Simulation summary

| Compound | Symmetry | Functional | Remark | Energy relative to the composition-weighted average of Cr₃Pt and W₃Pt in their Pm3̄n forms [meV per atom] |
|---|---|---|---|---|
| rhombohedral Cr3 Pt2 W3 | R32 | DFT-r2SCAN | doubtful: it includes the strain energy of another functional's geometry | -84.06 |